Relaxed structures from a DFT study of an As vacancy near the interface of pseudomorphic Al0.25Ga0.75As on GaAs(001)

They can include metastable forms and reference structures, such as a clean host or a free molecule. Learned potentials proposed many of the starting structures, and made any amorphous part.

A periodic cell (Al12As95Ga84, charge +1), relaxed in r2SCAN:
191
Lattice="11.3359 0 0 0 11.3359 0 0 0 34.0223" pbc="T T T"
As 1.41 1.424 0.703
As 7.077 1.426 0.704
As 4.249 4.263 0.704
As 9.916 4.264 0.703
As 1.409 7.095 0.706
As 7.078 7.092 0.703
As 4.247 9.932 0.703
As 9.917 9.932 0.705
Ga 2.832 0.015 2.123
Ga 8.499 0.015 2.121
Ga 5.666 2.85 2.124
Ga 11.334 2.849 2.119
Ga 2.832 5.683 2.121
Ga 8.499 5.683 2.122
Ga 5.665 8.517 2.119
Ga 11.333 8.52 2.127
As 4.246 1.436 3.544
As 9.915 1.438 3.542
As 1.411 4.27 3.541
As 7.08 4.272 3.547
As 4.248 7.104 3.543
As 9.913 7.104 3.545
As 7.079 9.938 3.54
As 1.413 9.944 3.551
Ga 5.666 0.022 4.954
Ga 11.332 0.033 4.963
Ga 2.83 2.859 4.956
Ga 8.503 2.86 4.958
Ga 5.667 5.695 4.961
Ga 11.334 5.69 4.955
Ga 2.835 8.524 4.957
Ga 8.496 8.526 4.957
As 7.083 1.442 6.375
As 1.407 1.462 6.391
As 4.244 4.281 6.379
As 9.916 4.283 6.384
As 1.414 7.109 6.376
As 7.08 7.116 6.388
As 4.251 9.945 6.381
As 9.914 9.946 6.377
Ga 2.825 0.029 7.78
Ga 8.504 0.034 7.788
Ga 0 2.891 7.816
Ga 5.67 2.868 7.78
Ga 2.832 5.702 7.794
Ga 8.505 5.704 7.797
Ga 5.665 8.536 7.806
Ga 11.331 8.527 7.785
As 4.24 1.452 9.194
As 9.918 1.451 9.215
As 7.081 4.286 9.207
As 4.236 7.121 9.227
As 9.923 7.123 9.226
As 1.414 9.943 9.203
As 7.104 9.946 9.225
As 1.401 4.34 9.255
Ga 5.679 0.052 10.591
Ga 2.844 2.894 10.597
Ga 8.506 2.88 10.616
Ga 5.665 5.702 10.619
Ga 2.782 8.507 10.638
Ga 11.311 11.33 10.608
Ga 0.006 5.789 10.716
Ga 8.528 8.53 10.657
As 1.376 1.465 12.004
As 7.065 1.468 12.021
As 4.232 4.304 12.043
As 9.927 4.286 12.048
As 7.086 7.109 12.046
As 4.272 9.904 12.016
As 9.943 9.952 12.096
As 1.363 7.274 12.213
Ga 3.076 0.273 13.196
Ga 8.482 0.052 13.413
Ga 5.682 2.901 13.436
Ga 2.78 5.705 13.443
Ga 11.31 2.855 13.477
Ga 8.531 5.718 13.454
Ga 5.705 8.534 13.477
Ga 0.068 8.864 13.814
As 4.27 7.068 14.841
As 9.944 1.364 14.854
As 4.287 1.454 14.895
As 1.419 4.249 14.871
As 7.129 4.258 14.866
As 9.949 7.138 14.882
As 7.13 9.921 14.87
Ga 0.06 10.96 15.926
Ga 2.778 2.792 16.305
Ga 8.525 2.791 16.286
Ga 5.674 5.617 16.302
Ga 11.309 5.649 16.259
Ga 8.49 8.454 16.324
Ga 5.703 11.308 16.261
Ga 3.021 8.272 16.505
As 1.349 1.219 17.524
As 7.083 1.396 17.692
As 4.235 4.204 17.692
As 9.924 4.221 17.688
As 1.374 7.032 17.73
As 7.066 7.039 17.713
As 4.269 9.932 17.709
As 9.946 9.891 17.651
Ga 11.334 2.714 19.02
Ga 5.662 2.803 19.122
Ga 2.84 5.607 19.141
Ga 8.503 5.626 19.125
Ga 5.675 8.457 19.141
Ga 11.311 8.499 19.131
Ga 2.784 11.326 19.092
Ga 8.524 11.312 19.084
As 4.23 1.382 20.512
As 9.92 1.383 20.516
As 1.396 4.156 20.482
As 7.081 4.215 20.534
As 4.237 7.055 20.54
As 9.914 7.053 20.531
As 1.417 9.89 20.534
As 7.104 9.894 20.514
Al -0.001 5.61 21.918
Al 5.663 11.305 21.927
Al 11.333 11.308 21.946
Ga 2.828 2.798 21.953
Ga 8.503 2.802 21.955
Al 5.666 5.638 21.951
Ga 2.824 8.475 21.969
Ga 8.501 8.471 21.962
As 1.402 7.036 23.35
As 1.407 1.386 23.366
As 7.073 1.382 23.354
As 4.246 4.226 23.36
As 9.921 4.226 23.36
As 7.075 7.057 23.367
As 4.255 9.898 23.361
As 9.918 9.899 23.364
Ga 5.665 2.809 24.784
Ga 11.333 2.811 24.791
Ga 2.829 5.643 24.788
Ga 8.501 5.644 24.787
Ga 5.665 8.481 24.792
Ga 11.331 8.469 24.781
Ga 2.833 11.313 24.788
Ga 8.495 11.313 24.788
As 4.245 1.4 26.205
As 9.91 1.4 26.204
As 1.413 4.231 26.207
As 7.081 4.229 26.201
As 4.242 7.067 26.204
As 9.912 7.067 26.206
As 1.413 9.893 26.198
As 7.081 9.9 26.207
Ga 2.832 2.82 27.634
Ga 8.498 2.82 27.633
Al 5.665 5.653 27.618
Al 11.334 5.654 27.622
Ga 2.83 8.487 27.633
Ga 8.499 8.488 27.634
Al 5.665 11.323 27.622
Al 11.333 11.318 27.615
As 1.407 1.402 29.041
As 7.075 1.404 29.044
As 4.25 4.246 29.043
As 9.917 4.246 29.044
As 1.407 7.072 29.044
As 7.075 7.071 29.043
As 4.249 9.914 29.043
As 9.919 9.914 29.043
Ga 5.665 2.83 30.466
Ga 11.333 2.828 30.465
Ga 2.831 5.664 30.466
Ga 8.499 5.664 30.466
Ga 5.665 8.497 30.466
Ga 11.333 8.498 30.466
Ga 2.83 11.331 30.465
Ga 8.5 11.332 30.466
As 4.244 1.418 31.886
As 9.913 1.418 31.887
As 1.412 4.25 31.887
As 7.08 4.251 31.887
As 4.244 7.086 31.887
As 9.913 7.086 31.887
As 1.412 9.918 31.887
As 7.081 9.918 31.887
Al 5.665 0.006 33.301
Al 11.334 0.005 33.301
Ga 2.832 2.839 33.308
Ga 8.499 2.84 33.308
Al 5.666 5.673 33.301
Al 11.334 5.674 33.302
Ga 2.83 8.508 33.309
Ga 8.5 8.507 33.309

A periodic cell (Al12As95Ga84, charge +1), relaxed in r2SCAN:
191
Lattice="11.3359 0 0 0 11.3359 0 0 0 34.0223" pbc="T T T"
As 1.415 1.415 0.7
As 7.083 1.416 0.7
As 4.253 4.254 0.7
As 9.92 4.253 0.7
As 1.414 7.084 0.7
As 7.082 7.083 0.7
As 4.252 9.922 0.7
As 9.921 9.921 0.7
Ga 2.834 0.001 2.115
Ga 8.502 0.001 2.114
Ga -0.001 2.833 2.114
Ga 5.668 2.835 2.115
Ga 2.833 5.67 2.114
Ga 8.501 5.668 2.114
Ga 5.666 8.502 2.114
Ga 11.335 8.502 2.115
As 4.252 1.418 3.537
As 9.919 1.417 3.537
As 1.416 4.252 3.533
As 7.084 4.252 3.538
As 4.25 7.086 3.537
As 9.918 7.084 3.537
As 1.416 9.92 3.538
As 7.084 9.92 3.533
Ga 0 0 4.948
Ga 5.671 0.002 4.945
Ga 2.835 2.838 4.944
Ga 8.502 2.834 4.947
Ga 5.667 5.669 4.948
Ga 11.334 5.665 4.945
Ga 2.833 8.503 4.947
Ga 8.498 8.502 4.944
As 1.418 1.422 6.368
As 7.085 1.418 6.372
As 4.25 4.253 6.372
As 9.918 4.25 6.372
As 1.415 7.081 6.368
As 7.083 7.086 6.372
As 4.255 9.921 6.368
As 9.914 9.918 6.368
Ga 2.845 0.012 7.772
Ga 8.504 0.002 7.781
Ga 5.673 2.84 7.78
Ga 11.334 2.832 7.781
Ga 2.835 5.672 7.781
Ga 8.496 5.663 7.78
Ga 5.665 8.501 7.781
Ga 11.324 8.491 7.772
As 4.257 1.424 9.209
As 9.918 1.417 9.209
As 1.416 4.252 9.207
As 7.084 4.252 9.21
As 4.25 7.086 9.209
As 9.912 7.079 9.209
As 1.417 9.919 9.173
As 7.085 9.919 9.207
Ga 5.69 0.022 10.618
Ga 8.501 2.835 10.623
Ga 2.854 2.857 10.618
Ga 11.314 5.647 10.619
Ga 5.668 5.668 10.623
Ga 2.818 8.518 10.587
Ga 8.48 8.482 10.618
Ga 0.015 11.321 10.586
As 1.385 1.432 12.028
As 1.447 7.072 12.03
As 4.265 9.889 12.028
As 9.905 9.95 12.029
As 7.102 1.419 12.059
As 9.918 4.234 12.059
As 4.251 4.27 12.059
As 7.066 7.085 12.059
Ga 3.057 0.226 13.265
Ga 11.113 8.281 13.268
Ga 8.517 0.018 13.504
Ga 11.318 2.819 13.505
Ga 5.693 2.86 13.454
Ga 8.476 5.643 13.454
Ga 2.85 5.683 13.505
Ga 5.653 8.485 13.505
As 10.052 1.284 14.926
As 4.281 1.449 14.92
As 1.417 4.25 14.879
As 7.085 4.251 14.905
As 9.887 7.054 14.921
As 4.117 7.218 14.926
As 7.085 9.919 14.879
Ga 2.531 8.804 16.215
Ga 0.308 11.027 16.205
Ga 2.806 2.839 16.326
Ga 8.559 2.776 16.296
Ga 0.026 5.662 16.322
Ga 5.611 5.725 16.294
Ga 8.496 8.529 16.326
Ga 5.673 11.309 16.321
As 1.417 1.36 17.683
As 7.091 1.413 17.701
As 9.922 4.244 17.701
As 4.25 4.261 17.701
As 1.411 7.136 17.685
As 7.075 7.086 17.702
As 4.199 9.925 17.685
As 9.975 9.918 17.683
Ga 2.855 0.022 19.146
Ga 8.529 0.003 19.105
Ga 5.674 2.84 19.126
Ga 11.333 2.807 19.105
Ga 2.836 5.694 19.107
Ga 8.496 5.662 19.126
Ga 5.641 8.5 19.107
Ga 11.313 8.481 19.146
As 9.921 1.415 20.539
As 1.419 4.248 20.507
As 7.087 4.249 20.542
As 4.243 7.093 20.54
As 1.419 9.917 20.534
As 7.088 9.917 20.507
As 4.262 1.434 20.553
As 9.902 7.074 20.553
Al 5.681 0 21.947
Al 0 5.654 21.947
Ga 2.834 2.849 21.963
Ga 8.504 2.832 21.97
Al 5.665 5.671 21.953
Ga 2.826 8.51 21.969
Ga 8.487 8.502 21.963
Al 0.006 11.33 21.953
As 1.414 1.418 23.367
As 7.084 1.41 23.375
As 4.254 4.261 23.375
As 9.926 4.251 23.375
As 1.41 7.075 23.367
As 7.075 7.082 23.375
As 4.261 9.925 23.367
As 9.917 9.922 23.367
Ga 2.837 0.004 24.789
Ga 0.002 2.831 24.798
Ga 5.667 2.834 24.793
Ga 2.832 5.671 24.798
Ga 8.502 5.668 24.793
Ga 5.664 8.504 24.798
Ga 11.332 8.499 24.789
Ga 8.505 11.334 24.798
As 4.249 1.419 26.211
As 9.918 1.417 26.214
As 1.418 4.25 26.213
As 7.086 4.25 26.21
As 4.247 7.089 26.214
As 9.916 7.086 26.211
As 1.418 9.918 26.203
As 7.086 9.918 26.213
Al 5.668 0.001 27.624
Ga 2.834 2.835 27.636
Ga 8.502 2.834 27.636
Al -0.001 5.668 27.624
Al 5.668 5.668 27.624
Ga 2.831 8.505 27.635
Ga 8.501 8.502 27.636
Al 0.002 11.334 27.623
As 1.413 1.412 29.046
As 7.08 1.413 29.047
As 4.255 4.256 29.047
As 9.922 4.255 29.047
As 1.412 7.082 29.046
As 7.08 7.081 29.047
As 4.254 9.924 29.046
As 9.924 9.923 29.046
Ga 2.834 0.001 30.466
Ga 8.502 0 30.465
Ga 0 2.834 30.465
Ga 5.668 2.835 30.466
Ga 2.833 5.669 30.465
Ga 8.501 5.668 30.466
Ga -0.001 8.502 30.466
Ga 5.667 8.503 30.465
As 4.25 1.418 31.887
As 9.918 1.418 31.886
As 1.417 4.251 31.886
As 7.085 4.251 31.887
As 4.249 7.086 31.886
As 9.917 7.086 31.887
As 1.417 9.919 31.886
As 7.085 9.919 31.886
Al 0 0 33.297
Al 5.668 0.001 33.298
Ga 2.834 2.835 33.304
Ga 8.502 2.834 33.304
Al -0.001 5.668 33.298
Al 5.667 5.669 33.297
Ga 2.833 8.503 33.304
Ga 8.501 8.502 33.304

A periodic cell (Al12As95Ga84, charge +1), relaxed in r2SCAN:
191
Lattice="11.3359 0 0 0 11.3359 0 0 0 34.0223" pbc="T T T"
As 1.399 1.412 0.709
As 7.066 1.413 0.707
As 4.238 4.252 0.707
As 9.905 4.252 0.708
As 1.399 7.082 0.708
As 7.067 7.08 0.708
As 4.236 9.92 0.711
As 9.907 9.919 0.707
Ga 5.648 2.83 2.127
Ga 11.315 2.83 2.126
Ga 2.814 5.664 2.124
Ga 8.48 5.663 2.128
Ga 5.647 8.497 2.126
Ga 11.315 8.498 2.127
Ga 2.811 11.332 2.131
Ga 8.482 11.331 2.124
As 4.227 1.416 3.55
As 9.893 1.414 3.546
As 1.393 4.25 3.545
As 4.227 7.08 3.547
As 9.895 7.083 3.549
As 7.061 9.917 3.545
As 7.058 4.248 3.551
As 1.387 9.917 3.555
Ga 2.804 2.833 4.961
Ga 8.471 2.826 4.962
Ga 5.636 5.662 4.965
Ga 11.309 5.663 4.958
Ga 2.806 8.495 4.962
Ga 8.472 8.499 4.96
Ga 5.641 11.331 4.959
Ga 11.297 11.333 4.967
As 1.385 1.415 6.381
As 7.049 1.412 6.389
As 4.215 4.249 6.393
As 9.889 4.246 6.38
As 1.385 7.077 6.386
As 7.051 7.085 6.384
As 4.222 9.915 6.381
As 9.869 9.922 6.395
Ga 5.627 2.823 7.802
Ga 11.297 2.825 7.793
Ga 2.795 5.663 7.811
Ga 8.463 5.659 7.785
Ga 5.63 8.496 7.798
Ga 11.302 8.504 7.784
Ga 2.804 11.334 7.79
Ga 8.44 11.328 7.821
As 4.208 1.405 9.231
As 9.88 1.41 9.22
As 1.385 4.224 9.23
As 7.045 4.247 9.212
As 4.21 7.093 9.231
As 9.879 7.089 9.199
As 1.387 9.916 9.207
As 6.991 9.928 9.26
Ga 0.001 0.019 10.614
Ga 8.451 2.823 10.62
Ga 5.629 5.664 10.623
Ga 11.279 5.65 10.596
Ga 2.823 8.547 10.642
Ga 8.437 8.486 10.601
Ga 2.8 2.8 10.663
Ga 5.541 11.322 10.722
As 4.222 4.242 12.05
As 9.862 4.264 12.025
As 1.426 7.057 12.02
As 7.027 7.098 12.046
As 9.866 9.954 12.009
As 1.38 1.385 12.102
As 7.044 1.402 12.053
As 4.055 9.966 12.217
Ga 11.058 8.254 13.201
Ga 11.278 2.847 13.418
Ga 8.43 5.648 13.441
Ga 5.626 8.549 13.446
Ga 8.475 0.02 13.482
Ga 5.612 2.797 13.459
Ga 2.797 5.624 13.48
Ga 2.464 11.256 13.822
As 4.263 7.06 14.844
As 4.191 1.38 14.884
As 9.966 1.385 14.859
As 1.409 4.2 14.874
As 7.072 4.201 14.87
As 9.876 7.043 14.9
As 7.081 9.911 14.875
Ga 0.371 11.268 15.93
Ga 5.681 0.022 16.263
Ga 2.877 2.839 16.327
Ga 8.539 2.804 16.29
Ga 0.021 5.627 16.265
Ga 5.714 5.655 16.307
Ga 8.537 8.551 16.309
Ga 3.064 8.303 16.515
As 10.11 9.981 17.527
As 1.438 1.384 17.654
As 7.108 1.407 17.692
As 9.932 4.247 17.697
As 4.29 4.264 17.717
As 1.396 7.061 17.714
As 7.125 7.096 17.696
As 4.297 9.958 17.735
Ga 8.616 11.331 19.023
Ga 2.829 0.021 19.135
Ga 0.017 2.805 19.087
Ga 5.703 2.828 19.129
Ga 2.873 5.654 19.146
Ga 8.526 5.669 19.126
Ga 0.001 8.546 19.096
Ga 5.721 8.49 19.146
As 4.276 1.418 20.535
As 9.945 1.411 20.52
As 1.434 4.226 20.518
As 7.113 4.249 20.538
As 4.273 7.094 20.545
As 9.946 7.101 20.516
As 1.438 9.913 20.538
As 7.172 9.935 20.486
Al 0.024 5.667 21.931
Al 0.02 11.334 21.95
Al 5.719 11.331 21.922
Ga 2.858 2.83 21.966
Ga 8.527 2.827 21.958
Al 5.691 5.664 21.956
Ga 2.854 8.506 21.974
Ga 8.53 8.502 21.957
As 1.43 1.412 23.368
As 7.103 1.41 23.364
As 4.272 4.255 23.371
As 9.946 4.257 23.358
As 1.43 7.075 23.365
As 7.103 7.085 23.365
As 4.293 9.929 23.354
As 9.942 9.924 23.37
Ga 2.86 -0.001 24.785
Ga 0.016 2.835 24.792
Ga 5.684 2.829 24.791
Ga 2.848 5.666 24.796
Ga 8.52 5.665 24.788
Ga 0.015 8.497 24.792
Ga 5.686 8.501 24.792
Ga 8.518 11.333 24.796
As 4.263 1.418 26.21
As 9.929 1.42 26.209
As 1.429 4.249 26.212
As 7.099 4.249 26.205
As 4.262 7.088 26.208
As 9.929 7.085 26.209
As 1.436 9.916 26.202
As 7.098 9.917 26.211
Ga 2.841 2.831 27.638
Ga 8.509 2.832 27.637
Al 0.006 5.665 27.626
Al 5.676 5.665 27.622
Ga 2.842 8.5 27.637
Ga 8.509 8.498 27.638
Al 0.011 11.333 27.62
Al 5.675 11.333 27.627
As 1.416 1.411 29.047
As 7.084 1.413 29.048
As 4.259 4.255 29.047
As 9.925 4.255 29.049
As 1.416 7.081 29.047
As 7.083 7.079 29.047
As 4.258 9.922 29.049
As 9.928 9.923 29.045
Ga 5.666 2.831 30.471
Ga 11.334 2.83 30.47
Ga 2.832 5.665 30.47
Ga 8.5 5.665 30.471
Ga 5.666 8.498 30.471
Ga 11.334 8.499 30.47
Ga 2.832 11.333 30.471
Ga 8.501 11.333 30.469
As 4.244 1.417 31.891
As 9.912 1.417 31.891
As 1.411 4.249 31.891
As 7.079 4.249 31.891
As 4.244 7.085 31.892
As 9.912 7.085 31.89
As 1.411 9.917 31.891
As 7.08 9.917 31.891
Ga 2.823 2.83 33.313
Ga 8.491 2.83 33.312
Al 5.657 5.664 33.305
Al 11.324 5.664 33.305
Ga 2.823 8.499 33.313
Ga 8.491 8.498 33.313
Al 5.656 11.332 33.306
Al 11.325 11.332 33.305

A periodic cell (Al12As95Ga84, charge +2, net moment 1 μB), relaxed in r2SCAN:
191
Lattice="11.3359 0 0 0 11.3359 0 0 0 34.0223" pbc="T T T"
As 1.398 1.413 0.706
As 7.066 1.414 0.705
As 4.236 4.251 0.705
As 9.903 4.252 0.706
As 1.398 7.083 0.705
As 7.067 7.081 0.706
As 4.234 9.92 0.708
As 9.904 9.919 0.705
Ga 5.646 2.829 2.132
Ga 11.314 2.829 2.131
Ga 2.812 5.664 2.129
Ga 8.479 5.663 2.134
Ga 5.646 8.497 2.131
Ga 11.314 8.497 2.132
Ga 2.809 11.332 2.137
Ga 8.48 11.331 2.129
As 4.224 1.416 3.549
As 9.89 1.415 3.545
As 1.39 4.251 3.543
As 4.225 7.081 3.546
As 9.892 7.084 3.548
As 7.058 9.918 3.544
As 7.056 4.249 3.55
As 1.384 9.917 3.554
Ga 2.802 2.834 4.969
Ga 8.469 2.826 4.97
Ga 5.633 5.662 4.973
Ga 11.306 5.663 4.966
Ga 2.804 8.495 4.969
Ga 8.469 8.499 4.968
Ga 5.638 11.331 4.967
Ga 11.295 11.333 4.975
As 1.381 1.416 6.381
As 7.045 1.413 6.389
As 9.885 4.247 6.38
As 4.211 4.25 6.394
As 1.383 7.079 6.386
As 7.047 7.087 6.384
As 4.218 9.916 6.381
As 9.866 9.923 6.396
Ga 2.8 -0.001 7.798
Ga 5.624 2.824 7.81
Ga 11.294 2.826 7.8
Ga 2.792 5.665 7.819
Ga 8.46 5.66 7.793
Ga 5.626 8.498 7.807
Ga 11.299 8.505 7.792
Ga 8.437 11.329 7.829
As 4.205 1.406 9.232
As 9.877 1.411 9.22
As 1.382 4.226 9.231
As 7.041 4.249 9.213
As 4.206 7.095 9.233
As 9.875 7.09 9.2
As 1.384 9.916 9.209
As 6.987 9.931 9.262
Ga 11.334 0.02 10.619
Ga 8.448 2.824 10.626
Ga 5.626 5.665 10.629
Ga 11.277 5.652 10.601
Ga 8.434 8.487 10.607
Ga 2.797 2.802 10.669
Ga 2.82 8.55 10.651
Ga 5.537 11.323 10.73
As 9.86 4.265 12.025
As 1.424 7.057 12.021
As 7.024 7.099 12.048
As 9.863 9.954 12.009
As 1.376 1.387 12.102
As 7.042 1.404 12.053
As 4.219 4.244 12.051
As 4.051 9.97 12.222
Ga 11.054 8.251 13.202
Ga 11.277 2.85 13.42
Ga 8.427 5.648 13.444
Ga 8.473 0.021 13.485
Ga 5.61 2.799 13.462
Ga 2.796 5.625 13.485
Ga 5.623 8.551 13.451
Ga 2.456 11.264 13.83
As 4.264 7.059 14.845
As 4.191 1.381 14.886
As 9.963 1.389 14.857
As 1.409 4.199 14.874
As 7.072 4.2 14.87
As 9.875 7.042 14.9
As 7.081 9.911 14.875
Ga 0.368 11.279 15.932
Ga 5.681 0.022 16.264
Ga 2.878 2.842 16.33
Ga 8.539 2.805 16.29
Ga 0.022 5.626 16.266
Ga 5.715 5.656 16.307
Ga 8.539 8.553 16.309
Ga 3.066 8.301 16.516
As 10.114 9.981 17.525
As 1.442 1.386 17.656
As 7.11 1.406 17.691
As 9.934 4.246 17.696
As 4.293 4.264 17.717
As 1.398 7.059 17.713
As 7.128 7.096 17.695
As 4.3 9.957 17.734
Ga 8.619 11.331 19.021
Ga 2.832 0.019 19.134
Ga 0.019 2.806 19.087
Ga 5.705 2.827 19.127
Ga 2.874 5.654 19.145
Ga 8.528 5.669 19.124
Ga 0.006 8.546 19.094
Ga 5.725 8.49 19.144
As 4.279 1.416 20.533
As 9.949 1.41 20.518
As 1.438 4.225 20.517
As 7.117 4.248 20.536
As 4.277 7.093 20.542
As 9.951 7.1 20.513
As 1.442 9.912 20.536
As 7.177 9.934 20.483
Al 0.027 5.667 21.928
Al 0.024 11.332 21.947
Al 5.723 11.33 21.918
Ga 2.861 2.829 21.962
Ga 8.53 2.826 21.954
Al 5.694 5.663 21.952
Ga 2.858 8.505 21.969
Ga 8.534 8.501 21.953
As 1.434 1.411 23.365
As 7.107 1.409 23.361
As 4.275 4.253 23.367
As 9.949 4.256 23.354
As 1.434 7.075 23.361
As 7.107 7.084 23.36
As 4.296 9.927 23.35
As 9.945 9.922 23.367
Ga 0.019 2.834 24.788
Ga 5.687 2.828 24.787
Ga 2.851 5.664 24.792
Ga 8.523 5.664 24.783
Ga 0.019 8.496 24.788
Ga 5.689 8.5 24.788
Ga 2.863 11.333 24.781
Ga 8.521 11.332 24.791
As 4.265 1.417 26.205
As 9.932 1.42 26.204
As 1.432 4.248 26.207
As 7.102 4.248 26.2
As 4.264 7.087 26.203
As 9.931 7.084 26.204
As 1.439 9.915 26.197
As 7.101 9.916 26.207
Ga 2.844 2.829 27.634
Ga 8.511 2.831 27.633
Al 0.009 5.664 27.624
Al 5.678 5.663 27.619
Ga 2.844 8.498 27.633
Ga 8.511 8.497 27.634
Al 0.013 11.331 27.617
Al 5.677 11.331 27.624
As 1.418 1.411 29.043
As 7.086 1.413 29.043
As 4.259 4.254 29.042
As 9.926 4.253 29.044
As 1.418 7.081 29.043
As 7.085 7.08 29.043
As 4.258 9.921 29.044
As 9.929 9.922 29.041
Ga -0.001 2.829 30.469
Ga 5.667 2.83 30.47
Ga 2.834 5.664 30.47
Ga 8.501 5.664 30.47
Ga 0 8.498 30.469
Ga 5.667 8.497 30.47
Ga 2.833 11.331 30.47
Ga 8.502 11.331 30.468
As 4.244 1.417 31.887
As 9.912 1.417 31.887
As 1.412 4.248 31.887
As 7.08 4.249 31.887
As 4.244 7.085 31.888
As 9.912 7.085 31.886
As 1.412 9.917 31.887
As 7.08 9.917 31.887
Ga 2.823 2.829 33.315
Ga 8.491 2.829 33.315
Al 5.657 5.663 33.307
Al 11.324 5.663 33.307
Ga 2.822 8.498 33.315
Ga 8.491 8.497 33.315
Al 5.656 11.331 33.308
Al 11.325 11.331 33.307

A periodic cell (Al12As95Ga84, charge +3), relaxed in r2SCAN:
191
Lattice="11.3359 0 0 0 11.3359 0 0 0 34.0223" pbc="T T T"
As 1.398 1.415 0.704
As 7.066 1.416 0.703
As 4.236 4.252 0.703
As 9.902 4.253 0.705
As 1.398 7.084 0.703
As 7.067 7.083 0.704
As 4.233 9.92 0.706
As 9.903 9.919 0.703
Ga 5.646 2.83 2.135
Ga 11.314 2.83 2.134
Ga 2.813 5.665 2.132
Ga 8.479 5.663 2.137
Ga 5.646 8.497 2.134
Ga 11.314 8.498 2.135
Ga 2.81 11.332 2.139
Ga 8.48 11.332 2.132
As 4.224 1.417 3.547
As 9.89 1.416 3.544
As 1.39 4.252 3.542
As 7.055 4.251 3.549
As 4.225 7.082 3.545
As 9.892 7.085 3.547
As 7.058 9.919 3.543
As 1.384 9.919 3.552
Ga 2.802 2.835 4.973
Ga 8.469 2.826 4.974
Ga 5.633 5.663 4.978
Ga 11.307 5.664 4.971
Ga 2.804 8.496 4.973
Ga 8.469 8.5 4.973
Ga 5.638 11.332 4.971
Ga 11.295 11.334 4.979
As 1.381 1.418 6.38
As 7.045 1.414 6.388
As 9.885 4.249 6.379
As 4.211 4.252 6.393
As 1.383 7.08 6.385
As 7.046 7.089 6.384
As 4.218 9.917 6.381
As 9.865 9.925 6.395
Ga 2.799 0 7.804
Ga 5.623 2.824 7.816
Ga 11.294 2.828 7.805
Ga 2.793 5.666 7.825
Ga 8.46 5.661 7.798
Ga 5.626 8.499 7.813
Ga 11.299 8.506 7.797
Ga 8.437 11.33 7.835
As 4.204 1.407 9.233
As 9.877 1.413 9.22
As 1.383 4.227 9.23
As 7.041 4.25 9.212
As 4.206 7.097 9.234
As 9.875 7.091 9.2
As 1.384 9.917 9.21
As 6.987 9.934 9.262
Ga 11.333 0.021 10.623
Ga 8.447 2.825 10.63
Ga 5.626 5.666 10.633
Ga 11.278 5.653 10.606
Ga 8.434 8.489 10.612
Ga 2.796 2.802 10.675
Ga 2.82 8.552 10.656
Ga 5.535 11.324 10.736
As 9.859 4.266 12.025
As 1.424 7.058 12.021
As 7.024 7.1 12.048
As 9.862 9.956 12.01
As 1.375 1.389 12.102
As 7.041 1.405 12.053
As 4.219 4.245 12.051
As 4.047 9.974 12.225
Ga 11.05 8.249 13.201
Ga 11.275 2.852 13.423
Ga 8.426 5.648 13.446
Ga 8.472 0.023 13.488
Ga 5.61 2.8 13.465
Ga 2.795 5.625 13.488
Ga 5.623 8.553 13.453
Ga 2.451 11.268 13.837
As 4.267 7.056 14.845
As 4.19 1.382 14.885
As 9.962 1.39 14.858
As 1.409 4.199 14.874
As 7.072 4.199 14.87
As 9.873 7.041 14.9
As 7.08 9.911 14.874
Ga 0.368 11.28 15.925
Ga 5.681 0.023 16.265
Ga 2.878 2.842 16.333
Ga 8.538 2.805 16.29
Ga 0.02 5.624 16.268
Ga 5.717 5.654 16.306
Ga 8.538 8.552 16.312
Ga 3.074 8.29 16.524
As 10.117 9.981 17.52
As 1.442 1.384 17.652
As 7.11 1.406 17.691
As 9.933 4.245 17.695
As 4.294 4.264 17.717
As 1.396 7.056 17.714
As 7.128 7.095 17.694
As 4.3 9.957 17.733
Ga 8.621 11.329 19.018
Ga 2.831 0.018 19.133
Ga 0.019 2.804 19.085
Ga 5.705 2.826 19.127
Ga 2.873 5.653 19.144
Ga 8.528 5.668 19.124
Ga 0.006 8.547 19.093
Ga 5.725 8.49 19.143
As 4.279 1.415 20.53
As 9.949 1.408 20.515
As 1.438 4.222 20.515
As 7.117 4.247 20.534
As 4.277 7.092 20.539
As 9.951 7.1 20.509
As 1.442 9.911 20.534
As 7.179 9.932 20.48
Al 0.028 5.666 21.927
Al 0.024 11.331 21.945
Al 5.723 11.328 21.916
Ga 2.861 2.827 21.961
Ga 8.531 2.824 21.951
Al 5.694 5.662 21.95
Ga 2.859 8.503 21.967
Ga 8.534 8.5 21.951
As 4.296 9.925 23.347
As 1.434 1.41 23.363
As 7.108 1.408 23.358
As 4.274 4.252 23.364
As 9.949 4.254 23.351
As 1.435 7.074 23.358
As 7.108 7.084 23.357
As 9.945 9.92 23.364
Ga 0.019 2.833 24.787
Ga 5.688 2.826 24.785
Ga 2.852 5.663 24.79
Ga 8.524 5.663 24.782
Ga 0.019 8.494 24.787
Ga 5.69 8.498 24.787
Ga 2.863 11.331 24.78
Ga 8.521 11.331 24.79
As 4.265 1.416 26.201
As 9.932 1.419 26.201
As 1.433 4.247 26.203
As 7.103 4.247 26.197
As 4.264 7.086 26.199
As 9.932 7.083 26.201
As 1.439 9.914 26.194
As 7.101 9.915 26.203
Ga 2.845 2.828 27.633
Ga 8.512 2.83 27.632
Al 0.01 5.662 27.624
Al 5.679 5.662 27.619
Ga 2.845 8.497 27.633
Ga 8.512 8.496 27.633
Al 0.014 11.33 27.617
Al 5.678 11.33 27.623
As 1.419 1.412 29.04
As 7.087 1.413 29.04
As 4.259 4.253 29.039
As 9.925 4.252 29.041
As 1.419 7.081 29.04
As 7.086 7.08 29.04
As 4.258 9.92 29.041
As 9.928 9.921 29.038
Ga 0 2.828 30.47
Ga 5.668 2.829 30.471
Ga 2.834 5.663 30.471
Ga 8.501 5.663 30.471
Ga 0 8.498 30.47
Ga 5.668 8.496 30.471
Ga 2.834 11.331 30.471
Ga 8.502 11.331 30.469
As 4.243 1.417 31.884
As 9.912 1.417 31.885
As 1.412 4.248 31.884
As 7.08 4.249 31.884
As 4.244 7.085 31.885
As 9.912 7.085 31.884
As 1.412 9.917 31.884
As 7.08 9.917 31.884
Ga 2.823 2.829 33.317
Ga 8.491 2.83 33.317
Al 5.657 5.663 33.309
Al 11.324 5.664 33.309
Ga 2.823 8.498 33.317
Ga 8.491 8.497 33.316
Al 5.656 11.331 33.31
Al 11.325 11.331 33.309
